Calculated properties

| formula | system | functional | remark | lowest temperature of the ALD window (scanned from 50 to 400 °C) [°C] |
|---|---|---|---|---|
| Ru growth on the Ru(10-15) surface by thermal ALD with Ru(acac)3/O3/H2 cycles | doses: 10 Pa for 2 s then 100 Pa for 10 s then 100 Pa for 10 s, with 5 s purges, acac: acetylacetonate | a mean-field microkinetic model on rev-vdW-DF2 (worse than guessing on published processes) | this model missed its lab check; every site acts as a step edge in the model; the precursor already loosens a ligand as it lands; the model has no sink for the precursor's carbon, so any that stays limits growth; the precursor may go on decomposing, so the real window may end far lower; the film may be impure | 150 |